First-principles data

Compound & Space group & Case & Method & Remark & Result & lab value \\
\hline
rocksalt gallium mononitride & Fm-3m & - & PBEsol & - & crystal density 7.386 g cm⁻³; mean distance to the closest neighbouring atom 2.111 angstrom; a-axis lattice constant 4.223 angstrom; minimum nearest-neighbour distance for Ga 2.111 angstrom & GaN (P63mc): density 6.1 g/cm³ (298 K) \\
BaCaCr$_{2}$O$_{6}$ & P4/mmm & - & PBEsol & not the ground state & atomic volume 11.1 Å3/atom & - \\
ZrPtS$_{4}$ & - & two-dimensional crystal, +1.6% uniaxial strain along the shortest lattice vector, other dimensions fixed & PBE & - & ionisation energy 6.10 eV & - \\
tungsten(IV) sulfide & - & two-dimensional crystal, strained -0.75% along both in-plane axes & PBE & - & E$_{strained}$ − E$_{unstrained}$ 1.882 meV atom⁻¹; average in-plane stress σ$_{2D}$ (+ tensile, − compressive) -1.400 N/m & - \\
hcp hafnium metal & - & - & r2SCAN & - & lowest q = 0 optical phonon frequency ν$_{opt}$ (minus sign if imaginary) 87.72 cm^-1 & - \\
Pt$_{3}$Zn$_{3}$SnSb & Pmm2 & - & PET-MAD-S 1.6 (machine-learned potential) & doubtful: it relaxed to a cell whose proportions differ from the given one's by over 8% & atomic volume 17.2 Å3/atom & - \\
disodium selenide & P6$_{3}$/mmc & pressurized to 0.5 GPa & MACE-MPA-0+D3(BJ) (machine-learned potential) & - & bulk modulus B 35 GPa & - \\
SrV$_{4}$Au$_{3}$O$_{12}$ & P-1 & - & PBE+U & - & enthalpy of formation -1.92 eV atom⁻¹ & - \\